First-principles data

* polar Pca2_1 Hf0.5Zr0.5O2(111) slab between the (0001) faces of two ruthenium electrodes shorted together, 6 cation planes thick, ordered alloy, hcp Ru strained to fit the film, abrupt single-domain model, polarization counted from cubic fluorite, with V in place of all the outermost cations and 1/2 O added for each outermost cation at its top interface, at the bottom electrode: RPBE on r2SCAN+rVV10 geometries (remark: the same calculation in r2SCAN+rVV10 missed its lab check; sensitive to spin; includes any change in the interface's bonding) n-type Schottky barrier for P away from the electrode relative to P toward it -0.15 eV
* AlN, substitutional nickel impurity at the aluminum site, charge -2, spin 1/2, about Cs symmetry, nucleus: Ni with 4 N at 2.06 to 2.18 Å, part of the defect and with the most spin: DD-PBE0 on HSE06 geometries (remark: transition-metal guests' couplings missed their lab check; much of the isotropic part may be the PAW potential's error; the orbital term is left out, and may be large) ⁶¹Ni isotropic hyperfine coupling constant a_iso 56.3 MHz
* RuH3Cl···AlH2Cl product complex formed by gas-phase ligand exchange between RuH2Cl2 and AlH3, triplet: ωB97X-D3(BJ) Al-Cl bond distance (bond that forms during the reaction) 2.16 angstrom, bond order (Mayer) of the Al–Cl bond formed on going from reactants to products 0.94
* an As vacancy near the interface of Al2O3 on As-terminated In0.5Ga0.5As(001), 9.7 Å into the In0.5Ga0.5As from interface 1, the upper As-terminated (001) face of In0.5Ga0.5As against Al2O3, at a site bonded to 2 Ga + 2 In, Fermi level at the VBM of In0.5Ga0.5As, against grey As: HSE06 (remark: one site in one model; the defect moves or rebonds away from this site; not converged with the cell's size; not checked against measurements) defect formation energy in charge state -3 5.53 eV